DFT results

Calculations on the band of the umbrella of CH3 bonded to N (mixed with the antisymmetric deformation of CH3 bonded to N; 3 modes per cell) at the reacting site after the step Si-H* + Hf(NEtMe)4 → Si-Hf(NEtMe)3* + HNEtMe on H-terminated Si(111) (one H per surface Si atom) (1.2 nm² cell) with PBEsol (remark: not checked against measurements; the product may have lower forms) yield an infrared intensity (per cell, field normal to the surface) of 3.2 km/mol. Calculations on the reaction BuSH → SBu* + H* (by S-H scission; BuSH = butanethiol) on bare platinum(111) (1.07 nm² cell) with rev-vdW-DF2//r2SCAN+rVV10 (remark: r2SCAN+rVV10 missed its lab check on barriers; its electronic state is in doubt) yield an activation barrier (from the adsorbed state) of 0.19 eV and a transition-state energy (relative to the separated reactants) of -1.48 eV. With HSE06 ΔSCF on r2SCAN+rVV10 geometries, we obtain for a Sn atom (bonded to 4 O) of gaseous bis(acetylacetonato)tin (Sn(acac)2) (isolated molecule) a core-level Sn 3d5/2 binding-energy shift (relative to Sn bonded to 4 C in gaseous SnMe4) of 0.74 eV. Calculations on RuO4 adsorbed on a full inhibitor layer of HCOOH (bound by HCOOH → CHO2* + ½ H2; 5.6 per nm²) on bare TiN(100) surface (1.78 nm² cell) with transition-state theory on rev-vdW-DF2//r2SCAN+rVV10 (remark: not checked against measurements; its electronic state is in doubt; the adsorbed precursor is ionized, so this holds only at about one per cell; with estimated vibrations) yield a Arrhenius activation energy of molecular desorption (250 °C) of 0.63 eV, a log10 of the rate constant of molecular desorption in s⁻¹ (150 °C) of 7.9, a log10 of the rate constant of molecular desorption in s⁻¹ (250 °C) of 9.3 and a log10 of the rate constant of molecular desorption in s⁻¹ (350 °C) of 10.3. With PBEsol on r2SCAN+rVV10 geometries, we obtain for Ti dopant on the Hf site at the 180° (100) domain wall in orthorhombic Pca2_1 HfO2 (with the tetragonal pattern reversed and the polar layers in register, charge 0, defect at (0, 0, 0) of the non-polar parent's cell, one defect per 51 Å² of wall) (remark: not checked against measurements) a binding energy to the wall (positive if they attract) of 0.128 eV and a size of its energy difference between the two domains of 0.000 eV. With r²SCAN, we obtain for the F-43m phase of InP with Mg-for-In substitution at 6.25% of the In positions (doping level 1.2×10²¹ cm⁻³) (periodic array of neutral dopants, at the undoped r2SCAN+rVV10 lattice) (remark: not checked against measurements) a change from spin-orbit coupling in the Fermi level's depth in the band (undoped host with as many holes in rigid bands) of 0.029 eV. Calculations on an O atom (neighbours Ga at 1.86 Å (which has 3 O), Zn at 1.98 Å (4 O), Zn at 2.14 Å (4 O), Zn at 2.22 Å (4 O); 2.78 Å from the defect) at an O vacancy (charge +1; the missing O was bonded to 1 Ga and 2 Zn; nearest metals Ga at 1.7 Å, Zn at 1.9 Å, Zn at 2.3 Å, Zn at 3.3 Å and Zn at 3.6 Å) in a-GaZnO (Ga:Zn = 1:5) with HSE06 on r2SCAN geometries (remark: not checked against measurements; a learned potential made the glass; the structure isn't a minimum in HSE06; this form is never the stable one in HSE06) yield an isotropic ¹⁷O hyperfine coupling of -34.8 MHz, a principal ¹⁷O hyperfine value (smallest in size) of -22.9 MHz, a principal ¹⁷O hyperfine value (middle in size) of -23.2 MHz and a principal ¹⁷O hyperfine value (largest in size) of -58.2 MHz. With transition-state theory on HSE06-D3(BJ)//r2SCAN+rVV10, we obtain for the reaction BH3(g) → BH2* + H* (dissociative adsorption) at neighbouring atoms of two dimers in one row (bare Ge and bare Ge) on bare Si(001)-2×1 surface (2.36 nm² cell) (remark: r2SCAN+rVV10 missed its lab check on barriers; a higher saddle may lie on the way) a log10 of the rate constant of crossing the barrier in s⁻¹ (from the adsorbed state, 400 °C) of 5.6, a log10 of the rate constant of crossing the barrier in s⁻¹ (from the adsorbed state, 600 °C) of 7.3, a log10 of the rate constant of crossing the barrier in s⁻¹ (from the adsorbed state, 800 °C) of 8.5 and a log10 of the rate constant of crossing the barrier in s⁻¹ (from the adsorbed state, 1000 °C) of 9.2. Calculations on TiO2 in the rutile structure with Mg on 1 of the Ti sites and 1 O site left vacant in 8 formula units (lowest arrangement found, (110) film clamped to the lattice of MoO2, space group P1, the ideal rutile cell's axes a ≤ b, single domain at 0 K and fixed strain) with r2SCAN+rVV10 with PBEsol's Born charges and ε∞ (remark: this method missed its lab check; for one orientation of the dopants; the cell is polar, so this may be a frozen ferroelectric's response; undoped rutile TiO2 comes out much too soft) yield a mean static permittivity of 42.2, a static permittivity normal to the film of 38.3, a static permittivity along a of 36.5, a static permittivity along b of 38.2 and a static permittivity along c of 51.9. Calculations on the etch step *Ga + *AsH2 + HF(g) → *Ga-F + AsH3(g) (HF turning AsH2 into AsH3; once the site has reacted with 1 HF) on GaAs(110), with one OH on each top Ga and one H on each top As (1.35 nm² cell) with r2SCAN+rVV10 (remark: a surface atom is also pulled from its site; the surface is metastable, as it has a lower form) yield a zero-point correction to the reaction energy (from the separated reactants to the separated products) of -0.03 eV. Calculations on NH2 on p(2×1)-O/Mo(110), 0.5 ML O in threefold hollows (coverage 0.89 per nm², intact) with vdW-DF2 yield a shortest bond from adsorbate N to surface Mo of 2.22 Å. Calculations on an Fe adatom on substrate-free graphene with a 5/7-ring tilt grain boundary of misorientation 21.8° with RPBE on r2SCAN+rVV10 geometries (remark: the same calculation in r2SCAN+rVV10 missed its lab check) yield a binding energy (at its deepest site, against the free atom, positive if bound) of 0.61 eV, an energy relative to the free atom (at the transition state for passing through) of 3.13 eV, an energy relative to an adatom on the pristine sheet (at its deepest site) of -0.63 eV and an energy relative to an adatom on the pristine sheet (at the transition state for passing through) of 3.10 eV. Calculations on the gas-phase ion-pair formation e⁻ + InH2Me → InHMe⁺ + H⁻ + e⁻ with B2GP-PLYP-D3(BJ)//ωB97X-D3(BJ) (remark: not checked against measurements) yield a thermochemical threshold energy at 0 K of 8.61 eV. Calculations on a C atom (in C9H17N2Zr; bonded to 3 H and N; one of 4 alike) of the adsorbed product of the step O-H* + ZrCp(NMe2)3 → O-Zr(C5H5)(NMe2)2* + HNMe2 on hexagonal La2O3(0001) hydroxylated to 10.0 OH groups/nm² (coverage 0.83 per nm²) with r2SCAN+rVV10 (remark: one of several forms of this termination; the surface is metastable, as it has a lower form; the product may have lower forms) yield a shortest bond length C-H of 1.09 Å, a longest bond length C-H of 1.11 Å, a bond length C-N of 1.44 Å and a height above the adsorbate-free surface's top heavy atom of 1.8 Å. Calculations on (cyclopentadienyl)tris(dimethylamido)hafnium adsorbed on bare copper(111) (0.88 nm² cell) with transition-state theory on optB88-vdW//r2SCAN+rVV10 (remark: not checked against measurements; crowded by its periodic images) yield a Arrhenius activation energy of molecular desorption (250 °C) of 0.94 eV, a log10 of the rate constant of molecular desorption in s⁻¹ (150 °C) of 10.1 and a log10 of the rate constant of molecular desorption in s⁻¹ (250 °C) of 12.3. With B2GP-PLYP-D3(BJ)//ωB97X-D3(BJ), we obtain for the gas-phase ion-pair formation e⁻ + MoO2Cl(OtBu) → MoOCl(OtBu)⁺ + O⁻ + e⁻ (remark: not checked against measurements) a thermochemical threshold energy at 0 K of 12.92 eV. Calculations on interstitial Al in Al2Ca (Fd-3m) (Al-Al dumbbell on Al's site, lowest such form found) with r2SCAN + dilute-defect thermodynamics with r2SCAN vibrations (remark: not checked against measurements) yield a log10 of the equilibrium concentration per lattice site at 400 °C (stoichiometric crystal) of -20.6, a log10 of the equilibrium concentration per lattice site at 400 °C (0.2 at.% excess Al) of -18.4 and a log10 of the equilibrium concentration per lattice site at 400 °C (0.2 at.% excess Ca) of -23.9. Calculations on Ir(111) + 1.3 N/nm² (adsorbed on the bare surface) (0.76 nm² cell) with r2SCAN+rVV10 (remark: from a provisional projection) yield a mean ICOHP of the intact back bonds to Ir before the modification (surface Ir bonded to 1 N of the added atoms) of -1.53 eV and a mean ICOHP of the intact back bonds to Ir after the modification (surface Ir bonded to 1 N of the added atoms) of -1.30 eV. With optB88-vdW//rev-vdW-DF2, we obtain for BBB adsorbed on Rh(111) (remark: the same calculation in rev-vdW-DF2 missed its lab check) a formation energy (against BH3(g) and H2(g)) of -3.38 eV. Calculations on the gas-phase reaction AlH2(Me-amd) → AlH2 + Me-amd (Me-amd: N,N'-dimethylacetamidinate) with optB88-vdW//PBE0-D3(BJ) (remark: not checked against measurements) yield a reaction enthalpy at 298 K of 472.1 kJ/mol. Calculations on the gas-phase dissociation GaCl2(dmp) → GaCl(dmp) + Cl (dmp: 3-dimethylaminopropyl) with PBE0-D3(BJ)//ωB97X-D3(BJ) (remark: not checked against measurements) yield a bond dissociation energy at 0 K of 4.62 eV. Calculations on the reaction CHCC* → CH* + C2* on Ru(10-15) with optB88-vdW//rev-vdW-DF2 (remark: not checked against measurements) yield a reaction energy (each species adsorbed separately) of -0.48 eV. With r²SCAN, we obtain for an O atom (bonded to 1 Ga and 2 Zn; 3.99 Å from the defect) at interstitial H (charge +1; as a hydroxyl; nearest metals In at 2.6 Å, In at 2.7 Å, In at 2.7 Å, Zn at 2.8 Å and Ga at 3.2 Å) in a-InGaZnO (In:Ga:Zn = 2:1:1) (remark: such values missed their lab check; a learned potential made the glass) a quadrupole coupling C_Q of ¹⁷O of -4.72 MHz and a field-gradient asymmetry η of 0.80. With detailed balance with unit sticking on optB88-vdW//rev-vdW-DF2, we obtain for AlCl/Al3Ta(110) (Al-terminated) (remark: the same calculation in rev-vdW-DF2 missed its lab check on binding energies; some starts fell apart, so it may be short-lived) a log10 of the desorption rate constant in s⁻¹ (200 °C) of 1.5, a log10 of the desorption rate constant in s⁻¹ (300 °C) of 4.0 and a log10 of the desorption rate constant in s⁻¹ (400 °C) of 5.7. With HSE06, we obtain for copper incorporated on the yttrium sublattice in cubic yttrium oxide (Ia-3, No. 206) (on the 8a site with 6 O neighbours at a mean 2.28 Å) (remark: this method missed its lab check on levels) a zero phonon line (hole capture at charge -2) of 3.35 eV, a relaxation energy (hole capture at charge -2) of 1.74 eV, a mean phonon energy (hole capture at charge -2) of 39 meV, a classical barrier to nonradiative capture (hole capture at charge -2) of 0.37 eV, an emission peak if radiative (hole capture at charge -2) of 1.60 eV and an emission width at 300 K (hole capture at charge -2) of 0.77 eV. Calculations on low-density amorphous InGaZnO4 (4.75 g/cm³) with one O atom replaced by N (at an O site originally bonded to Ga at 1.80 Å, Zn at 1.91 Å, Zn at 2.10 Å, Fermi level at the conduction band minimum, against ½N2 and ½O2) with DD-PBE0 (remark: a learned potential made the glass; not checked against measurements, and a related check on crystals missed; one site in one model) yield a formation energy (charge +1) of 6.57 eV and a formation energy (charge -1) of 3.40 eV. Calculations on an O atom (bonded to 3 In and 1 Zn; 3.34 Å from the defect) at interstitial H (charge -1; as a hydroxyl; nearest metals Zn at 2.4 Å, Zn at 2.4 Å, Zn at 2.6 Å, In at 2.9 Å and In at 3.0 Å) in amorphous In-Ga-Zn oxide (In:Ga:Zn = 2:1:2) with r²SCAN (remark: such values missed their lab check; a learned potential made the glass; it may ionize in a larger cell; metals trap two of the electrons, and in HSE06 such forms are almost never as stable as charge +1; includes a lasting rearrangement of the glass) yield a quadrupole coupling C_Q of ¹⁷O of -2.15 MHz and a field-gradient asymmetry η of 0.78. With HSE06, we obtain for a complex of strontium incorporated on the hafnium sublattice and interstitial hydrogen in baddeleyite-type hafnium oxide (net spin 1 μB at charge -2 and 0 μB at charge -3) (remark: one charge is never the lowest (negative U); the pair isn't bound at some charges; one vibration describes it poorly; the host also self-traps holes; from an extrapolated curve; such barriers missed their lab check, and real ones can be far lower) a classical capture barrier from the configuration-coordinate curves (hole capture at charge -3) of 0.54 eV. Calculations on Al(hfac) adsorbed on Al-terminated θ-CuAl2(001) (hfac: hexafluoroacetylacetonate) with rev-vdW-DF2 yield a shortest bond from adsorbate Al to surface Cu of 2.64 Å, a shortest bond from adsorbate Al to surface Al of 2.69 Å, a shortest bond from adsorbate O to surface Al of 1.87 Å, a shortest bond from adsorbate C to surface Al of 2.18 Å, a longest Al-O bond length within the adsorbate of 1.95 Å and a longest O-C bond length within the adsorbate of 1.47 Å. Calculations on the reaction O-H* + SiHCl3 → O-SiHCl2* + HCl on a-SiO2 with a surface OH coverage of 4.1 per nm² (1.45 nm² cell, gas at 10 Pa) with transition-state theory on HSE06-D3(BJ)//r2SCAN+rVV10 (remark: not checked against measurements; one patch of a glass that a learned potential made; the reference surface relaxed to a lower form; the slab has a lower form) yield a Arrhenius activation energy of desorption of the gaseous product (250 °C) of 0.32 eV and a log10 of the rate constant of desorption of the gaseous product in s⁻¹ (250 °C) of 12.3. Calculations on a free-standing rutile (P42/mnm) TiO2(101) slab with 7 cation layers (bare) with r2SCAN+rVV10 (remark: not checked against measurements) yield a mean cation Bader charge in cation layer 1 (counted from the surface, mean of both faces) of 2.29 e, a mean cation Bader charge in cation layer 2 (counted from the surface, mean of both faces) of 2.35 e, a mean cation Bader charge in cation layer 3 (counted from the surface, mean of both faces) of 2.36 e and a mean cation Bader charge in cation layer 4 (counted from the surface, mean of both faces) of 2.37 e. With r2SCAN + T-matrix and Boltzmann transport, we obtain for interstitial Ni in 4H-SiC (P63mc) (4H polytype, neutral, averaged over directions) (remark: this method missed its lab check; rough, as it's largely extrapolated to long waves) a lattice thermal conductivity at 300 K (1e21 defects/cm³) of 76.1 W/(m K).